3C-SiC (F-43m) with V on 3.12% of the Si sites (1.5×10²¹ cm⁻³) (periodic array of neutral dopants, at the undoped r2SCAN lattice, site symmetry -42m, no spin-orbit coupling) was studied in HSE06 on r2SCAN geometries (remark: not checked against measurements; another form is close in energy, and other methods may prefer it), where its rms electron–impurity matrix element times supercell volume at momentum transfer 1.44 Å⁻¹, 0.00 eV from the band edge equals 4 eV Å³.
Within r²SCAN, In2O3:Tl (Ia-3, [Tl] = 4.8×10²⁰ cm⁻³, 1.56% of In sites) (r2SCAN cell dimensions of the dopant-free crystal, periodic neutral dopants on 6-coordinate sites with O ligands, local point group 2, spin-orbit effects excluded) (remark: not checked against measurements; another form is close in energy, and other methods may prefer it) is found to have an rms electron–impurity matrix element times supercell volume at momentum transfer 0.54 Å⁻¹, 0.99 eV from the band edge of 93 eV Å³.
Within r²SCAN, InGaZnO4 (space group R3m) doped with 1.4×10²¹ cm⁻³ S on 2.78% of the O sites (Ga and Zn on distinct layers, neutral supercell dopants, site coordinated by 1 Ga + 3 Zn, host r2SCAN lattice constants, m site symmetry, SOC neglected) (remark: not checked against measurements; another form is close in energy, and other methods may prefer it) is found to have an rms electron–impurity matrix element times supercell volume at momentum transfer 0.73 Å⁻¹, 1.51 eV from the band edge of 19 eV Å³.